Relaxed structures from a DFT study of C on Si's site at the Si core of the basal 30° Shockley partial in SiC (P63mc)

They can include metastable forms and reference structures, such as a clean host or a free molecule. Learned potentials proposed many of the starting structures, and made any amorphous part.

The defect in the dipole's cell (C449Si447, charge +2), relaxed in r2SCAN:
896
Lattice="19.1785 -20.1684 -0.681 18.2296 20.1684 0.7312 0 0 12.3107" pbc="T T T"
C 20.72 -0.312 0.031
Si 11.871 0.264 0.049
Si 17.154 0.312 0.04
Si 20.821 -2.201 0.145
C 15.405 -0.33 0.093
Si 27.563 0.558 0.15
C 17.265 -17.957 0.181
Si 20.833 -17.333 0.189
C 20.885 -15.442 0.245
C 20.901 -5.351 0.249
Si 19.107 -4.729 0.234
C 19.059 -2.833 0.166
C 24.432 -2.801 0.196
Si 15.496 -2.219 0.198
Si 26.201 -2.15 0.221
C 15.55 -15.433 0.279
Si 19.114 -14.808 0.255
C 19.139 -12.913 0.288
C 24.501 -12.927 0.312
Si 15.587 -12.285 0.323
Si 20.926 -12.289 0.29
C 15.592 -10.403 0.325
C 20.932 -10.397 0.303
Si 17.37 -9.77 0.302
Si 22.714 -9.763 0.325
C 17.364 -7.878 0.286
C 22.708 -7.858 0.321
Si 15.583 -7.26 0.3
Si 20.919 -7.244 0.287
C 15.565 -5.375 0.274
Si 13.784 -4.756 0.313
Si 24.472 -4.701 0.283
C 13.747 -2.863 0.278
Si 10.251 -2.319 0.338
C 13.804 -12.903 0.363
C 10.257 -10.396 0.428
C 26.288 -10.403 0.384
Si 12.037 -9.774 0.376
Si 28.071 -9.771 0.448
C 12.033 -7.895 0.357
Si 10.253 -7.286 0.418
Si 26.284 -7.219 0.392
C 10.25 -5.415 0.422
C 26.278 -5.303 0.361
C 28.066 -7.854 0.472
Si 8.479 -4.785 0.495
Si 29.888 -4.691 0.537
C 8.486 -2.907 0.535
C 31.665 -5.341 0.587
C 29.921 -2.776 0.594
Si 4.995 -2.222 0.647
Si 8.666 0.247 0.591
C 3.215 -2.844 0.661
Si 31.739 -2.192 0.676
C 5.068 -0.328 0.745
C 31.844 -0.294 0.829
Si 3.32 0.312 0.772
Si 35.411 0.323 0.823
Si 30.126 0.377 0.907
C 3.421 2.202 0.869
Si 7.049 2.786 0.936
C 8.847 2.114 0.988
C 30.211 2.26 1.014
Si 33.743 2.85 0.951
C 7.089 4.685 0.994
Si 5.303 5.337 0.962
Si 7.112 7.858 1.039
Si 10.699 5.295 1.122
Si 32.022 5.382 1.065
C 10.69 7.212 1.123
Si 28.492 2.966 1.161
C 28.485 4.813 1.174
Si 26.71 5.422 1.247
C 26.708 7.292 1.236
Si 12.472 7.852 1.205
Si 28.486 7.904 1.175
C 12.464 9.755 1.213
Si 24.925 10.4 1.23
C 24.928 12.278 1.224
Si 12.469 12.924 1.242
C 24.991 2.254 1.326
C 12.499 4.684 1.26
C 23.184 4.752 1.33
Si 16.077 5.35 1.331
C 16.053 7.247 1.285
C 21.385 7.265 1.314
Si 17.827 7.878 1.306
Si 23.153 7.897 1.29
C 17.817 9.767 1.292
C 23.15 9.774 1.269
Si 14.247 10.391 1.259
Si 19.595 10.401 1.293
C 14.249 12.295 1.277
C 19.601 12.293 1.298
Si 17.825 12.916 1.305
Si 23.157 12.909 1.27
C 17.847 14.807 1.333
C 23.172 14.791 1.299
Si 16.078 15.438 1.33
Si 21.407 15.431 1.334
C 14.345 2.189 1.427
C 19.714 2.216 1.441
Si 12.526 2.785 1.356
Si 17.92 2.838 1.436
Si 23.219 2.872 1.386
C 17.869 4.726 1.364
Si 21.402 5.377 1.35
C 16.122 17.336 1.386
Si 17.917 17.964 1.407
Si 25.096 0.37 1.486
C 17.989 19.859 1.484
C 18.073 -0.321 1.588
C 23.372 -0.293 1.562
Si 14.457 0.298 1.605
Si 19.818 0.323 1.553
C 19.926 -17.96 1.714
Si 18.166 -17.328 1.731
C 16.401 -2.846 1.737
C 21.742 -2.819 1.706
Si 18.157 -2.21 1.694
Si 23.509 -2.179 1.702
C 12.668 -0.352 1.697
C 18.212 -15.44 1.788
Si 16.448 -14.802 1.819
Si 21.792 -14.815 1.794
C 21.818 -12.916 1.826
Si 18.253 -12.288 1.832
Si 23.606 -12.295 1.849
C 18.26 -10.401 1.84
Si 20.04 -9.767 1.839
C 14.695 -7.882 1.848
C 20.033 -7.87 1.828
Si 18.249 -7.252 1.819
C 18.23 -5.363 1.785
C 23.588 -5.326 1.828
Si 16.444 -4.739 1.796
Si 21.785 -4.717 1.782
C 27.201 -2.729 1.811
Si 12.831 -2.235 1.81
C 16.469 -12.913 1.852
Si 12.924 -12.274 1.914
C 12.926 -10.401 1.907
C 23.61 -10.395 1.869
Si 14.703 -9.771 1.867
Si 25.394 -9.763 1.913
C 25.389 -7.847 1.921
Si 12.914 -7.266 1.884
Si 23.599 -7.229 1.865
C 12.896 -5.381 1.869
Si 11.114 -4.758 1.944
Si 27.19 -4.663 1.903
Si 9.364 -9.776 1.976
C 9.362 -7.903 1.963
Si 7.589 -7.277 2.023
Si 28.966 -7.227 2.027
C 7.597 -5.402 2.045
C 28.972 -5.315 2.04
C 11.069 -2.833 1.952
Si 5.837 -4.75 2.104
Si 32.579 -4.722 2.147
Si 7.664 -2.26 2.116
Si 29.001 -2.112 2.116
C 5.873 -2.857 2.161
C 32.623 -2.822 2.208
Si 2.344 -2.209 2.21
C 7.824 -0.368 2.194
Si 34.427 -2.202 2.252
C 2.41 -0.314 2.288
C 34.507 -0.305 2.35
Si 0.659 0.319 2.308
Si 6.022 0.286 2.275
C 27.641 0.599 2.28
C 29.054 -0.168 2.405
Si 32.76 0.335 2.38
C 6.123 2.174 2.442
Si 4.342 2.819 2.426
C 32.846 2.221 2.484
C 4.393 4.713 2.485
Si 9.781 2.726 2.619
Si 31.109 2.876 2.553
C 9.792 4.645 2.625
C 31.126 4.753 2.61
Si 8.001 5.307 2.558
C 8.008 7.221 2.583
C 27.63 2.171 2.657
Si 29.373 5.415 2.693
C 29.374 7.287 2.707
Si 9.793 7.847 2.651
C 9.787 9.756 2.677
Si 11.569 10.391 2.742
Si 25.878 2.885 2.815
C 25.846 4.761 2.799
Si 13.396 5.329 2.8
Si 24.061 5.387 2.85
C 13.376 7.232 2.76
C 24.05 7.271 2.825
Si 15.154 7.867 2.811
Si 20.492 7.887 2.849
Si 25.817 7.903 2.781
C 15.142 9.761 2.805
C 20.485 9.771 2.831
C 25.816 9.772 2.761
Si 16.924 10.395 2.828
Si 22.261 10.403 2.811
C 11.568 12.304 2.766
C 16.928 12.293 2.839
C 22.266 12.29 2.811
Si 15.15 12.916 2.825
Si 20.493 12.916 2.838
C 11.609 2.135 2.898
C 22.368 2.231 2.947
C 15.194 4.714 2.87
C 20.532 4.736 2.901
Si 18.745 5.363 2.895
C 18.722 7.256 2.853
C 15.173 14.811 2.854
C 20.513 14.802 2.867
Si 18.746 15.436 2.882
C 18.787 17.331 2.937
C 26.258 -0.151 2.954
C 17.044 2.206 2.983
Si 15.241 2.824 2.955
Si 20.579 2.85 2.965
C 15.413 -0.334 3.138
C 20.729 -0.309 3.117
Si 17.158 0.311 3.099
Si 22.472 0.342 3.07
C 19.063 -2.831 3.247
Si 20.827 -2.198 3.225
C 17.265 -17.957 3.261
Si 20.834 -17.333 3.266
C 20.885 -15.443 3.322
Si 19.114 -14.808 3.333
C 15.566 -5.376 3.349
C 20.902 -5.349 3.327
Si 19.108 -4.728 3.313
C 13.748 -2.868 3.335
C 24.485 -2.752 3.267
Si 15.497 -2.222 3.263
Si 26.283 -2.081 3.274
Si 11.795 0.254 3.298
C 15.55 -15.435 3.358
C 13.805 -12.905 3.441
C 19.14 -12.913 3.366
C 24.499 -12.923 3.39
Si 15.587 -12.286 3.399
Si 20.926 -12.289 3.367
C 15.592 -10.404 3.399
C 20.932 -10.397 3.38
Si 17.37 -9.771 3.379
Si 22.715 -9.763 3.402
C 12.033 -7.896 3.435
C 17.363 -7.879 3.363
C 22.708 -7.859 3.398
Si 15.583 -7.261 3.378
Si 20.92 -7.243 3.365
C 26.288 -5.297 3.435
Si 13.785 -4.758 3.386
Si 24.495 -4.678 3.357
C 10.256 -10.398 3.507
C 26.288 -10.403 3.461
Si 12.036 -9.776 3.452
Si 28.071 -9.771 3.526
C 28.068 -7.853 3.549
Si 10.253 -7.287 3.486
Si 26.286 -7.216 3.468
C 10.248 -5.418 3.493
Si 8.476 -4.791 3.584
Si 29.889 -4.692 3.601
C 8.474 -2.918 3.645
C 29.92 -2.774 3.649
Si 10.23 -2.317 3.598
C 31.665 -5.341 3.663
C 3.215 -2.844 3.732
Si 4.997 -2.222 3.717
Si 31.74 -2.187 3.746
C 5.077 -0.327 3.789
Si 3.324 0.311 3.829
Si 8.594 0.261 3.84
C 31.82 -0.291 3.883
Si 35.413 0.322 3.903
Si 30.078 0.376 3.92
C 3.424 2.201 3.944
Si 7.035 2.801 4.021
Si 33.744 2.849 4.029
Si 5.299 5.342 4.04
C 8.812 2.138 4.085
C 30.215 2.243 4.094
C 7.082 4.695 4.073
Si 32.022 5.38 4.142
Si 7.112 7.858 4.117
C 10.219 -0.507 4.16
Si 28.487 2.882 4.177
C 28.471 4.756 4.228
Si 10.7 5.295 4.196
C 10.691 7.212 4.199
C 12.505 4.688 4.331
Si 26.71 5.405 4.318
C 26.709 7.281 4.312
Si 12.473 7.852 4.282
Si 28.484 7.902 4.252
C 12.464 9.755 4.291
C 23.151 9.773 4.344
Si 14.247 10.391 4.337
Si 24.926 10.399 4.306
C 24.928 12.279 4.3
Si 12.47 12.924 4.319
Si 23.157 12.909 4.345
C 25.018 2.276 4.401
Si 12.539 2.795 4.428
C 17.868 4.725 4.442
C 23.189 4.753 4.407
Si 16.076 5.349 4.409
Si 21.404 5.377 4.425
C 16.053 7.246 4.362
C 21.387 7.265 4.39
Si 17.827 7.877 4.384
Si 23.155 7.895 4.364
C 17.817 9.766 4.37
Si 19.595 10.4 4.371
C 14.249 12.295 4.355
C 19.601 12.293 4.376
Si 17.825 12.916 4.383
C 17.847 14.806 4.412
C 23.172 14.791 4.372
Si 16.078 15.438 4.408
Si 21.408 15.432 4.409
Si 25.192 0.416 4.485
C 14.361 2.191 4.499
C 19.713 2.216 4.518
Si 17.918 2.836 4.513
Si 23.227 2.875 4.458
C 16.122 17.335 4.466
Si 17.917 17.963 4.487
C 23.45 -0.282 4.613
Si 19.812 0.323 4.63
C 17.99 19.859 4.567
C 18.058 -0.319 4.667
Si 14.541 0.297 4.668
C 19.928 -17.961 4.792
Si 18.167 -17.329 4.809
C 16.392 -2.842 4.815
C 21.761 -2.81 4.778
Si 18.152 -2.208 4.771
Si 23.536 -2.174 4.773
C 12.852 -0.367 4.754
C 18.213 -15.44 4.866
Si 16.448 -14.803 4.897
Si 21.789 -14.811 4.872
C 16.469 -12.912 4.93
C 21.816 -12.913 4.904
Si 18.253 -12.288 4.91
Si 23.606 -12.295 4.927
C 18.259 -10.401 4.917
C 23.61 -10.395 4.946
Si 14.706 -9.779 4.944
Si 20.039 -9.767 4.916
C 14.705 -7.896 4.926
C 20.031 -7.869 4.904
Si 18.247 -7.251 4.896
Si 23.601 -7.228 4.937
C 12.929 -5.42 4.946
C 18.227 -5.362 4.862
C 23.594 -5.322 4.894
Si 16.439 -4.737 4.874
Si 21.793 -4.713 4.855
C 27.206 -2.722 4.904
Si 12.877 -2.261 4.883
Si 12.92 -12.28 4.989
C 12.924 -10.405 4.984
Si 25.394 -9.763 4.99
C 9.365 -7.895 5.041
C 25.39 -7.846 4.996
Si 12.93 -7.287 4.962
Si 11.155 -4.838 5.019
Si 27.19 -4.665 4.979
C 11.17 -3.009 5.021
Si 9.365 -9.773 5.054
Si 7.587 -7.278 5.101
Si 28.967 -7.227 5.104
C 7.589 -5.407 5.125
C 28.975 -5.311 5.115
Si 5.827 -4.756 5.182
Si 32.577 -4.722 5.224
C 5.841 -2.871 5.24
Si 7.601 -2.252 5.198
Si 29.026 -2.176 5.189
C 32.618 -2.82 5.284
Si 2.35 -2.209 5.288
Si 34.423 -2.202 5.329
C 7.613 -0.359 5.294
C 2.429 -0.313 5.365
C 29.171 -0.273 5.439
C 34.496 -0.306 5.423
Si 0.667 0.318 5.386
Si 5.926 0.302 5.366
Si 32.746 0.334 5.442
C 6.099 2.188 5.522
Si 4.332 2.831 5.506
C 32.841 2.219 5.561
Si 31.105 2.873 5.625
C 4.387 4.72 5.563
Si 8.003 5.309 5.635
Si 9.8 2.739 5.687
C 9.797 4.652 5.702
C 31.122 4.748 5.686
C 8.008 7.222 5.661
Si 9.793 7.847 5.729
Si 27.62 0.534 5.772
C 27.6 2.324 5.782
Si 29.364 5.394 5.757
C 13.375 7.23 5.838
C 29.369 7.27 5.777
C 9.787 9.756 5.754
C 25.817 9.773 5.837
Si 11.569 10.391 5.82
C 11.568 12.304 5.844
C 10.246 -0.516 5.9
Si 25.831 2.935 5.919
C 25.828 4.788 5.886
Si 13.394 5.325 5.881
Si 24.049 5.402 5.93
C 18.723 7.256 5.93
C 24.044 7.28 5.904
Si 15.153 7.866 5.889
Si 20.493 7.887 5.926
Si 25.817 7.902 5.857
C 15.142 9.761 5.882
C 20.486 9.771 5.908
Si 16.923 10.395 5.906
Si 22.261 10.403 5.888
C 16.928 12.293 5.917
C 22.267 12.291 5.888
Si 15.15 12.916 5.903
Si 20.494 12.916 5.915
C 15.171 14.811 5.931
C 20.514 14.803 5.944
C 11.64 2.154 5.958
C 22.375 2.232 6.02
Si 15.238 2.823 6.035
Si 20.581 2.85 6.039
C 15.192 4.713 5.951
C 20.534 4.736 5.977
Si 18.746 5.362 5.972
Si 18.747 15.437 5.96
C 18.79 17.332 6.016
Si 22.495 0.345 6.135
C 17.042 2.206 6.064
C 15.404 -0.33 6.248
C 20.746 -0.308 6.178
C 26.074 -0.267 6.178
Si 11.871 0.264 6.204
Si 17.154 0.312 6.194
C 17.261 -17.958 6.338
Si 20.833 -17.333 6.345
C 19.068 -2.83 6.319
Si 20.833 -2.198 6.296
C 15.546 -15.436 6.435
C 20.885 -15.442 6.4
Si 19.114 -14.808 6.411
C 19.14 -12.913 6.444
Si 20.926 -12.289 6.445
C 17.363 -7.879 6.441
Si 20.92 -7.243 6.44
C 15.565 -5.376 6.429
C 20.905 -5.348 6.4
Si 19.11 -4.727 6.387
Si 24.48 -4.698 6.437
C 13.747 -2.863 6.433
C 24.458 -2.789 6.353
Si 15.496 -2.219 6.352
Si 26.239 -2.169 6.388
C 13.802 -12.907 6.518
C 24.501 -12.926 6.468
Si 15.585 -12.286 6.478
C 15.591 -10.405 6.48
C 20.933 -10.396 6.457
C 26.288 -10.402 6.538
Si 12.036 -9.776 6.531
Si 17.369 -9.771 6.457
Si 22.715 -9.763 6.478
C 12.033 -7.896 6.512
C 22.709 -7.857 6.472
Si 15.583 -7.261 6.455
Si 26.286 -7.219 6.545
C 26.285 -5.3 6.512
Si 13.784 -4.756 6.468
Si 10.251 -2.319 6.493
C 10.257 -10.4 6.583
Si 28.072 -9.771 6.603
C 28.069 -7.852 6.626
Si 10.253 -7.286 6.573
C 10.249 -5.416 6.577
C 31.666 -5.344 6.742
Si 8.479 -4.785 6.651
Si 29.89 -4.705 6.687
C 8.486 -2.908 6.69
C 29.923 -2.792 6.741
Si 8.666 0.247 6.746
C 3.215 -2.845 6.816
Si 4.995 -2.222 6.803
Si 31.741 -2.197 6.828
C 5.068 -0.328 6.901
Si 3.32 0.312 6.928
C 31.835 -0.297 6.97
Si 35.405 0.322 6.979
Si 30.123 0.377 7.028
C 3.421 2.202 7.024
C 8.847 2.114 7.144
Si 7.049 2.786 7.091
Si 33.739 2.847 7.107
C 7.089 4.685 7.149
Si 5.303 5.337 7.117
C 30.205 2.245 7.172
Si 32.017 5.377 7.22
Si 7.112 7.858 7.194
Si 28.497 2.94 7.307
C 28.473 4.786 7.322
Si 10.699 5.295 7.277
C 10.69 7.212 7.278
Si 28.484 7.898 7.328
C 12.499 4.684 7.415
Si 26.702 5.419 7.405
C 16.053 7.247 7.44
C 26.707 7.288 7.392
Si 12.472 7.852 7.36
Si 23.152 7.899 7.444
C 12.464 9.755 7.368
C 17.817 9.767 7.447
C 23.149 9.775 7.423
Si 14.247 10.39 7.415
Si 19.595 10.401 7.448
Si 24.925 10.399 7.384
C 14.25 12.294 7.433
C 24.928 12.278 7.379
Si 12.471 12.922 7.397
Si 23.157 12.909 7.425
C 25.002 2.266 7.492
Si 12.526 2.785 7.511
Si 23.214 2.877 7.543
C 17.87 4.726 7.518
C 23.184 4.755 7.487
Si 16.078 5.35 7.486
Si 21.4 5.378 7.505
C 21.384 7.266 7.469
Si 17.827 7.878 7.461
C 19.6 12.294 7.453
Si 17.824 12.916 7.46
C 17.846 14.807 7.489
C 23.172 14.791 7.454
Si 16.076 15.439 7.485
Si 21.407 15.431 7.489
C 16.119 17.337 7.543
Si 25.096 0.394 7.647
C 14.345 2.189 7.582
C 19.716 2.216 7.593
Si 17.921 2.838 7.589
Si 17.915 17.964 7.563
C 17.985 19.859 7.641
C 18.076 -0.321 7.737
C 23.389 -0.295 7.712
Si 19.823 0.323 7.701
Si 18.158 -2.21 7.846
Si 14.457 0.298 7.76
C 19.925 -17.96 7.869
Si 18.165 -17.328 7.886
C 18.211 -15.44 7.943
Si 21.792 -14.815 7.949
C 18.231 -5.363 7.938
Si 16.444 -4.739 7.95
Si 21.786 -4.719 7.935
C 16.403 -2.845 7.89
C 21.746 -2.818 7.858
Si 23.514 -2.188 7.859
C 12.668 -0.352 7.852
Si 16.447 -14.803 7.974
C 16.469 -12.913 8.007
C 21.818 -12.916 7.981
Si 18.253 -12.288 7.987
Si 23.607 -12.295 8.004
C 18.26 -10.401 7.994
C 23.61 -10.395 8.023
Si 14.702 -9.772 8.022
Si 20.04 -9.767 7.993
C 14.694 -7.882 8.003
C 20.033 -7.87 7.981
Si 12.913 -7.266 8.039
Si 18.249 -7.252 7.973
Si 23.599 -7.234 8.016
C 12.896 -5.381 8.024
C 23.587 -5.333 7.976
C 27.192 -2.741 7.993
Si 12.831 -2.235 7.965
Si 12.922 -12.277 8.068
C 12.925 -10.403 8.062
Si 9.364 -9.777 8.131
Si 25.394 -9.764 8.068
C 9.362 -7.903 8.118
C 25.389 -7.848 8.074
Si 11.114 -4.759 8.1
Si 27.185 -4.679 8.064
C 11.069 -2.833 8.107
Si 7.589 -7.277 8.178
Si 28.966 -7.23 8.184
C 7.597 -5.402 8.2
C 28.973 -5.315 8.198
Si 5.837 -4.75 8.259
Si 32.576 -4.723 8.305
C 5.874 -2.857 8.316
Si 7.664 -2.26 8.271
Si 29.014 -2.185 8.273
C 7.824 -0.368 8.35
C 32.616 -2.819 8.367
Si 2.343 -2.209 8.366
Si 34.422 -2.202 8.409
C 2.409 -0.314 8.443
Si 6.023 0.286 8.43
C 29.147 -0.273 8.512
C 34.493 -0.305 8.507
Si 0.657 0.319 8.463
Si 32.742 0.335 8.537
C 6.123 2.174 8.597
C 32.836 2.219 8.642
Si 4.343 2.819 8.581
C 4.393 4.713 8.64
Si 31.1 2.872 8.717
Si 8.001 5.308 8.713
C 8.008 7.222 8.738
Si 9.781 2.726 8.775
C 9.792 4.645 8.78
C 31.119 4.748 8.766
Si 9.793 7.847 8.806
C 9.787 9.757 8.832
Si 27.605 0.537 8.926
C 27.593 2.331 8.876
Si 29.365 5.407 8.851
C 13.376 7.232 8.915
C 29.37 7.279 8.858
Si 25.815 7.906 8.937
C 25.815 9.774 8.915
Si 11.569 10.391 8.898
C 11.568 12.303 8.922
Si 25.821 2.935 9.012
C 15.194 4.714 9.025
C 25.824 4.79 8.966
Si 13.396 5.329 8.956
Si 24.045 5.404 9.011
C 18.722 7.256 9.008
C 24.042 7.282 8.982
Si 15.154 7.867 8.966
Si 20.491 7.888 9.005
C 15.143 9.761 8.96
C 20.485 9.771 8.986
Si 16.924 10.395 8.983
Si 22.26 10.404 8.966
C 16.928 12.293 8.995
C 22.266 12.29 8.966
Si 15.15 12.916 8.981
Si 20.493 12.916 8.993
C 15.171 14.811 9.01
C 20.512 14.802 9.022
Si 18.745 15.436 9.037
C 11.609 2.135 9.053
C 17.045 2.206 9.137
C 22.364 2.231 9.102
Si 15.242 2.824 9.109
Si 20.576 2.851 9.119
C 20.53 4.737 9.056
Si 18.744 5.363 9.05
C 18.786 17.331 9.093
C 26.042 -0.269 9.249
Si 22.459 0.339 9.228
C 15.414 -0.334 9.291
C 20.719 -0.311 9.262
Si 17.159 0.311 9.251
C 17.263 -17.957 9.415
Si 20.834 -17.333 9.42
C 19.06 -2.833 9.399
C 24.446 -2.795 9.433
Si 15.497 -2.223 9.417
Si 20.821 -2.201 9.377
C 15.548 -15.434 9.512
C 20.885 -15.442 9.477
Si 19.114 -14.808 9.487
C 19.14 -12.913 9.521
C 24.499 -12.923 9.545
Si 20.926 -12.29 9.522
C 20.932 -10.397 9.535
Si 17.37 -9.771 9.534
C 17.364 -7.878 9.517
Si 15.584 -7.261 9.532
Si 20.919 -7.245 9.519
C 15.566 -5.376 9.503
C 20.901 -5.352 9.48
Si 13.785 -4.758 9.541
Si 19.107 -4.729 9.467
Si 24.475 -4.703 9.518
C 13.748 -2.867 9.49
Si 26.225 -2.168 9.474
Si 11.795 0.254 9.453
C 13.804 -12.904 9.595
Si 15.586 -12.285 9.554
C 15.592 -10.404 9.554
C 26.288 -10.403 9.616
Si 12.037 -9.775 9.607
Si 22.714 -9.765 9.556
C 12.033 -7.895 9.59
C 22.707 -7.861 9.551
Si 10.253 -7.287 9.641
Si 26.284 -7.222 9.625
C 10.248 -5.418 9.648
C 26.28 -5.306 9.595
C 10.257 -10.395 9.661
Si 28.071 -9.772 9.681
C 28.067 -7.854 9.706
Si 8.476 -4.791 9.739
C 31.663 -5.341 9.821
Si 29.886 -4.697 9.772
C 8.474 -2.918 9.801
C 29.911 -2.778 9.829
Si 10.23 -2.317 9.754
C 3.215 -2.844 9.887
Si 4.997 -2.222 9.872
Si 31.731 -2.192 9.911
C 5.077 -0.327 9.944
Si 3.324 0.311 9.984
Si 8.594 0.261 9.995
C 31.806 -0.291 10.06
Si 35.409 0.323 10.058
C 3.424 2.201 10.099
Si 30.076 0.384 10.172
C 8.812 2.138 10.24
Si 7.035 2.801 10.176
Si 33.742 2.85 10.185
C 7.082 4.695 10.229
Si 5.299 5.342 10.195
C 10.22 -0.507 10.316
C 30.193 2.252 10.26
Si 32.021 5.381 10.298
Si 7.111 7.858 10.272
Si 28.472 2.929 10.428
C 28.471 4.787 10.407
Si 10.7 5.295 10.351
C 10.691 7.212 10.354
Si 12.473 7.851 10.438
Si 28.484 7.905 10.407
C 12.464 9.755 10.447
C 12.505 4.688 10.486
Si 26.702 5.423 10.486
C 16.052 7.246 10.518
C 21.384 7.266 10.546
C 26.707 7.292 10.469
Si 17.826 7.878 10.539
Si 23.151 7.901 10.522
C 17.817 9.767 10.525
C 23.149 9.777 10.5
Si 14.247 10.391 10.492
Si 19.595 10.401 10.526
Si 24.925 10.401 10.462
C 14.249 12.295 10.51
C 19.6 12.293 10.532
C 24.928 12.28 10.455
Si 12.469 12.924 10.475
Si 17.825 12.916 10.539
Si 23.157 12.91 10.5
C 23.172 14.792 10.527
C 24.996 2.261 10.574
Si 12.539 2.795 10.583
Si 23.214 2.874 10.623
C 17.867 4.725 10.597
C 23.181 4.755 10.565
Si 16.076 5.349 10.564
Si 21.4 5.378 10.583
C 17.847 14.807 10.567
Si 16.077 15.438 10.564
Si 21.408 15.432 10.564
C 16.121 17.336 10.621
Si 17.916 17.964 10.642
Si 25.091 0.377 10.743
C 14.362 2.191 10.654
C 19.71 2.215 10.673
Si 17.917 2.836 10.668
C 17.986 19.859 10.721
C 18.054 -0.32 10.82
C 23.369 -0.293 10.78
Si 14.543 0.297 10.822
Si 19.807 0.321 10.784
C 19.929 -17.96 10.946
C 21.737 -2.821 10.935
Si 18.149 -2.21 10.926
Si 23.501 -2.184 10.936
C 12.853 -0.367 10.909
Si 18.167 -17.328 10.963
C 18.213 -15.44 11.02
Si 21.789 -14.811 11.027
C 18.227 -5.363 11.017
Si 16.439 -4.737 11.029
Si 21.783 -4.72 11.013
C 16.39 -2.842 10.97
Si 12.877 -2.262 11.038
Si 16.448 -14.802 11.051
C 16.469 -12.911 11.085
C 21.816 -12.913 11.06
Si 12.924 -12.273 11.145
Si 18.253 -12.288 11.065
Si 23.606 -12.295 11.083
C 12.927 -10.399 11.139
C 18.259 -10.4 11.072
C 23.609 -10.396 11.102
Si 14.708 -9.776 11.1
Si 20.039 -9.767 11.071
Si 25.393 -9.765 11.146
C 14.706 -7.894 11.081
C 20.032 -7.87 11.06
Si 12.931 -7.286 11.117
Si 18.247 -7.252 11.051
Si 23.597 -7.236 11.095
C 12.93 -5.42 11.101
C 23.583 -5.337 11.055
Si 27.184 -4.672 11.143
C 27.185 -2.736 11.068
Si 9.365 -9.771 11.21
C 9.365 -7.894 11.196
C 25.388 -7.85 11.153
Si 11.155 -4.838 11.174
C 11.17 -3.009 11.176
Si 7.587 -7.278 11.257
Si 28.965 -7.228 11.263
C 7.589 -5.407 11.28
C 28.97 -5.313 11.278
Si 5.827 -4.756 11.337
Si 32.577 -4.721 11.382
C 5.841 -2.87 11.396
C 32.618 -2.82 11.442
Si 7.601 -2.252 11.353
Si 2.351 -2.209 11.443
Si 29.001 -2.146 11.374
C 7.613 -0.359 11.449
Si 34.423 -2.202 11.485
C 2.429 -0.313 11.519
Si 0.668 0.318 11.54
Si 5.926 0.302 11.521
C 34.497 -0.305 11.58
Si 32.748 0.337 11.613
C 29.094 -0.238 11.673
C 6.099 2.188 11.678
C 32.841 2.222 11.716
Si 4.332 2.831 11.661
C 4.386 4.72 11.718
Si 9.8 2.739 11.842
Si 31.106 2.88 11.792
C 31.124 4.756 11.841
Si 8.003 5.309 11.79
C 8.008 7.222 11.816
C 9.798 4.652 11.857
Si 29.371 5.417 11.925
C 29.373 7.287 11.935
Si 9.793 7.846 11.884
C 9.787 9.756 11.91
C 27.583 2.344 11.98
C 25.821 4.797 12.042
Si 13.394 5.325 12.037
C 13.375 7.23 11.994
Si 15.153 7.866 12.044
Si 25.815 7.908 12.014
C 15.142 9.761 12.038
C 25.816 9.777 11.993
Si 11.569 10.391 11.976
Si 22.261 10.404 12.045
C 11.567 12.304 12
C 22.267 12.291 12.044
C 10.246 -0.516 12.056
C 11.64 2.154 12.113
Si 25.831 2.938 12.084
C 15.192 4.713 12.107
C 20.53 4.736 12.134
Si 18.745 5.363 12.128
Si 24.047 5.406 12.087
C 18.722 7.256 12.086
C 24.042 7.284 12.058
Si 20.492 7.888 12.083
C 20.485 9.772 12.064
Si 16.923 10.395 12.061
C 16.928 12.293 12.072
Si 15.15 12.916 12.059
Si 20.494 12.916 12.071
C 15.171 14.811 12.087
C 20.514 14.803 12.1
Si 18.747 15.437 12.115
C 17.042 2.206 12.22
C 22.361 2.23 12.18
Si 15.238 2.823 12.191
Si 20.576 2.85 12.197
C 18.791 17.332 12.17
C 25.964 -0.282 12.278
Si 22.462 0.339 12.303
